DFT results

We ran PBEsol ΔSCF on r2SCAN+rVV10 geometries on an O atom (in C4H10AlO; bonded to C and Al; accepting an H bond from O) of reacted AlMe2(OiPr) (split into C4H10AlO (on O) and CH3 (on Si)) on am-SiO2 with a surface OH concentration of 4.1 per nm² (coverage 0.69 per nm²) (remark: its lab check passed, but had no case like this; one small patch, and a learned potential made the glass; the surface is metastable, as it has a lower form; other products may be lower) and found that its O 1s core-level binding energy (CLBE, from the surface's pre-adsorption vacuum level, aligned to one measured peak) is 537.53 eV and its ΔBE(O 1s) vs. the substrate peak is -0.63 eV.